At the DFT-r2SCAN level, cubic CdGeLi₂ (space group F4̄3m, #216) (element: Li) shows a mean screening shift of Li 1s of 0.40 eV.